Calculated properties

According to DD-RSH-CAM, interstitial K in FeSi-type ruthenium monosilicide (remark: the guest may have taken a host atom's site; this charge state isn't settled) has a distance from the K atom to its nearest neighbour, Ru (charge -1) of 2.49 Å.